Calculated properties

ordered Sn0.5Si0.5O2 (Pmma, No. 51), under an applied pressure of 4.5 GPa by GLLB-SC → mean electron mass 0.65 electron masses